{"compound": "the gas-phase reaction Li(Me-amd) + H2O → Li(OH) + HMe-amd", "system": "Me-amd: N,N'-dimethylacetamidinato", "method": "transition-state theory on r2SCAN-D4//PBE0-D3(BJ)", "remark": "not checked against measurements; the saddle lies below the separated products; the reactants first form a complex; the barrier from the reactants' complex may be much higher", "log10(k′/s⁻¹), with k′ the pseudo-first-order rate constant at 100 Pa co-reactant and 200 °C": 3.2, "log10(k′/s⁻¹), with k′ the pseudo-first-order rate constant at 100 Pa co-reactant and 300 °C": 3.9, "log10(k′/s⁻¹), with k′ the pseudo-first-order rate constant at 100 Pa co-reactant and 400 °C": 4.4}